Relaxed structures from a DFT study of As on Ga's site next to C on As's site in GaAs (F-43m)

They can include metastable forms, forms that only their symmetry keeps from distorting, and reference structures, such as a clean host or a free molecule. Many lattices were held, and may come from another functional. Learned potentials proposed many of the starting structures, and made any amorphous part.

A supercell with the defect (32 As, 1 C and 31 Ga atoms, charge +1), relaxed in r2SCAN:
64
Lattice="0 0 -11.3358 11.3362 0 0 0 -11.3362 0" pbc="T T T"
Ga 8.491 -8.491 -11.294
As 4.233 -7.03 -9.974
As 1.458 -4.226 -9.988
As 7.029 -4.234 -9.975
As 4.226 -1.458 -9.988
As 1.43 -9.91 -9.923
As 7.083 -9.937 -9.921
As 9.938 -7.084 -9.921
As 9.908 -1.431 -9.923
Ga 0.008 -8.51 -8.494
Ga 5.709 -8.491 -8.513
Ga 8.491 -5.711 -8.513
Ga 2.805 -5.604 -8.504
Ga 0.023 -2.828 -8.528
Ga 5.606 -2.804 -8.505
Ga 2.828 -0.023 -8.528
Ga 8.509 -0.007 -8.495
As 4.24 -9.908 -7.095
As 9.921 -9.922 -7.083
As 1.43 -7.08 -7.096
As 7.083 -7.084 -7.067
As 4.244 -4.243 -7.071
As 9.908 -4.242 -7.096
As 1.418 -1.419 -7.084
As 7.081 -1.43 -7.096
Ga -0.001 -11.335 -5.669
Ga 8.509 -8.51 -5.66
Ga 5.664 -5.663 -5.654
Ga 2.828 -8.474 -5.644
Ga 0.025 -5.668 -5.643
Ga 2.824 -2.824 -5.643
Ga 8.475 -2.828 -5.645
Ga 5.668 -0.025 -5.643
As 1.419 -9.919 -4.249
As 7.081 -9.91 -4.238
As 9.908 -7.081 -4.238
As 4.227 -7.016 -4.209
As 1.483 -4.266 -4.186
As 7.016 -4.226 -4.21
As 4.265 -1.482 -4.186
As 9.92 -1.419 -4.249
Ga 5.606 -8.5 -2.863
Ga 8.499 -5.604 -2.864
Ga 0.023 -8.475 -2.84
Ga 0.026 -2.824 -2.844
Ga 2.824 -0.025 -2.844
Ga 8.475 -0.024 -2.84
Ga 3.049 -5.489 -2.62
Ga 5.489 -3.048 -2.62
As 4.244 -9.934 -1.424
As 9.908 -9.909 -1.428
As 1.459 -7.017 -1.442
As 7.03 -7.03 -1.435
C 4.283 -4.283 -1.384
As 9.934 -4.244 -1.424
As 1.482 -1.482 -1.403
As 7.016 -1.459 -1.442
As 5.452 -5.452 -0.217
Ga 3.047 -3.048 -0.179
Ga 2.805 -8.5 -0.062
Ga 8.5 -2.804 -0.063
Ga 0.015 -5.664 -0.004
Ga 0.025 -0.025 0
Ga 5.664 -0.014 -0.005

A supercell with the defect (32 As, 1 C and 31 Ga atoms, charge +1), relaxed in HSE06:
64
Lattice="0 0 -11.3358 11.3362 0 0 0 -11.3362 0" pbc="T T T"
Ga 8.49 -8.49 -11.295
As 4.24 -7.02 -9.984
As 1.458 -4.225 -9.991
As 7.02 -4.24 -9.984
As 4.224 -1.458 -9.991
As 1.429 -9.908 -9.923
As 7.081 -9.935 -9.923
As 9.934 -7.081 -9.923
As 9.907 -1.429 -9.924
Ga 0.005 -8.508 -8.496
Ga 5.709 -8.491 -8.513
Ga 8.49 -5.709 -8.514
Ga 2.803 -5.604 -8.505
Ga 0.024 -2.829 -8.53
Ga 5.604 -2.802 -8.505
Ga 2.829 -0.024 -8.529
Ga 8.508 -0.005 -8.496
As 4.24 -9.907 -7.096
As 9.92 -9.921 -7.084
As 1.429 -7.08 -7.097
As 7.081 -7.081 -7.07
As 4.243 -4.242 -7.072
As 9.907 -4.241 -7.097
As 1.419 -1.42 -7.084
As 7.08 -1.429 -7.097
Ga 8.508 -8.508 -5.663
Ga 5.663 -5.663 -5.655
Ga 0 0 -5.668
Ga 2.829 -8.474 -5.644
Ga 0.027 -5.665 -5.641
Ga 2.825 -2.826 -5.638
Ga 8.474 -2.829 -5.644
Ga 5.665 -0.026 -5.641
As 1.419 -9.92 -4.249
As 7.081 -9.908 -4.239
As 9.907 -7.081 -4.239
As 4.225 -7.014 -4.21
As 1.488 -4.272 -4.18
As 7.013 -4.225 -4.21
As 4.27 -1.487 -4.181
As 9.92 -1.42 -4.249
Ga 5.605 -8.499 -2.866
Ga 8.499 -5.605 -2.866
Ga 0.024 -8.475 -2.839
Ga 0.029 -2.826 -2.843
Ga 2.825 -0.029 -2.842
Ga 8.475 -0.024 -2.839
Ga 3.059 -5.488 -2.609
Ga 5.488 -3.057 -2.611
As 4.243 -9.932 -1.426
As 9.908 -9.907 -1.428
As 1.459 -7.014 -1.443
As 7.02 -7.02 -1.428
C 4.292 -4.292 -1.376
As 9.932 -4.243 -1.426
As 1.487 -1.487 -1.398
As 7.014 -1.458 -1.444
As 5.458 -5.458 -0.209
Ga 3.057 -3.057 -0.181
Ga 2.803 -8.5 -0.063
Ga 8.499 -2.802 -0.064
Ga 0.013 -5.663 -0.005
Ga 0.026 -0.026 -0.003
Ga 5.663 -0.013 -0.005

A supercell with the defect (32 As, 1 C and 31 Ga atoms, charge +1), relaxed in PBEsol:
64
Lattice="0 0 -11.3358 11.3362 0 0 0 -11.3362 0" pbc="T T T"
Ga 8.491 -8.491 -11.295
Ga 0.025 -0.025 -11.333
As 4.229 -7.033 -9.971
As 1.459 -4.223 -9.995
As 7.031 -4.229 -9.973
As 4.222 -1.459 -9.994
As 1.43 -9.908 -9.922
As 7.083 -9.938 -9.921
As 9.938 -7.083 -9.921
As 9.907 -1.431 -9.922
Ga 0.006 -8.509 -8.495
Ga 5.709 -8.491 -8.513
Ga 8.49 -5.709 -8.514
Ga 2.802 -5.604 -8.506
Ga 0.026 -2.828 -8.53
Ga 5.604 -2.802 -8.506
Ga 2.828 -0.025 -8.529
Ga 8.509 -0.006 -8.495
As 4.239 -9.909 -7.094
As 9.921 -9.921 -7.083
As 1.431 -7.083 -7.097
As 7.082 -7.083 -7.066
As 4.241 -4.241 -7.072
As 9.909 -4.24 -7.095
As 1.419 -1.42 -7.083
As 7.082 -1.432 -7.097
Ga 8.509 -8.509 -5.662
Ga 5.662 -5.662 -5.656
Ga -0.001 0.001 -5.669
Ga 2.828 -8.474 -5.642
Ga 0.026 -5.671 -5.642
Ga 2.826 -2.825 -5.638
Ga 8.474 -2.828 -5.642
Ga 5.671 -0.026 -5.643
As 1.419 -9.921 -4.249
As 7.082 -9.908 -4.238
As 9.908 -7.082 -4.238
As 4.223 -7.01 -4.207
As 1.485 -4.273 -4.182
As 7.009 -4.223 -4.208
As 4.273 -1.485 -4.183
As 9.921 -1.42 -4.249
Ga 5.605 -8.498 -2.866
Ga 8.498 -5.605 -2.866
Ga 0.026 -8.474 -2.84
Ga 0.03 -2.825 -2.842
Ga 2.826 -0.029 -2.842
Ga 8.475 -0.025 -2.84
Ga 3.059 -5.481 -2.609
Ga 5.482 -3.058 -2.609
As 4.241 -9.932 -1.427
As 9.909 -9.909 -1.429
As 1.46 -7.01 -1.446
As 7.033 -7.033 -1.439
C 4.282 -4.281 -1.386
As 9.932 -4.242 -1.427
As 1.485 -1.485 -1.396
As 7.01 -1.459 -1.446
As 5.453 -5.453 -0.215
Ga 3.058 -3.058 -0.186
Ga 2.802 -8.498 -0.063
Ga 8.498 -2.802 -0.064
Ga 0.012 -5.662 -0.006
Ga 5.662 -0.011 -0.006

A supercell with the defect (32 As, 1 C and 31 Ga atoms, charge +1), relaxed in RPBE:
64
Lattice="0 0 -11.3358 11.3362 0 0 0 -11.3362 0" pbc="T T T"
Ga 8.489 -8.489 -11.297
As 4.234 -7.031 -9.973
As 1.459 -4.219 -9.995
As 7.03 -4.234 -9.974
As 4.219 -1.459 -9.995
As 1.43 -9.907 -9.923
As 7.083 -9.938 -9.921
As 9.938 -7.083 -9.921
As 9.906 -1.432 -9.923
Ga 0.006 -8.508 -8.495
Ga 5.706 -8.489 -8.515
Ga 8.489 -5.706 -8.515
Ga 2.802 -5.603 -8.507
Ga 0.024 -2.829 -8.529
Ga 5.603 -2.802 -8.507
Ga 2.829 -0.024 -8.529
Ga 8.509 -0.006 -8.495
As 4.24 -9.909 -7.095
As 9.921 -9.921 -7.083
As 1.431 -7.081 -7.097
As 7.082 -7.082 -7.067
As 4.242 -4.242 -7.071
As 9.909 -4.241 -7.095
As 1.42 -1.42 -7.083
As 7.081 -1.431 -7.098
Ga 8.509 -8.509 -5.663
Ga 5.663 -5.663 -5.656
Ga -0.001 0.001 -5.669
Ga 2.829 -8.474 -5.643
Ga 0.026 -5.668 -5.642
Ga 2.825 -2.825 -5.638
Ga 8.475 -2.829 -5.644
Ga 5.669 -0.026 -5.643
As 1.42 -9.921 -4.248
As 7.081 -9.907 -4.238
As 9.907 -7.082 -4.237
As 4.219 -7.01 -4.209
As 1.488 -4.276 -4.18
As 7.009 -4.219 -4.209
As 4.276 -1.487 -4.181
As 9.921 -1.42 -4.248
Ga 5.603 -8.498 -2.866
Ga 8.497 -5.604 -2.866
Ga 0.024 -8.474 -2.839
Ga 0.03 -2.825 -2.843
Ga 2.825 -0.03 -2.843
Ga 8.475 -0.024 -2.839
Ga 3.059 -5.482 -2.609
Ga 5.483 -3.057 -2.61
As 4.243 -9.933 -1.425
As 9.909 -9.909 -1.428
As 1.46 -7.01 -1.449
As 7.031 -7.031 -1.434
C 4.287 -4.286 -1.381
As 9.934 -4.244 -1.426
As 1.487 -1.487 -1.392
As 7.01 -1.459 -1.449
As 5.457 -5.457 -0.211
Ga 3.058 -3.057 -0.185
Ga 2.802 -8.498 -0.065
Ga 8.497 -2.803 -0.066
Ga 0.013 -5.663 -0.005
Ga 0.025 -0.026 0.001
Ga 5.664 -0.012 -0.005
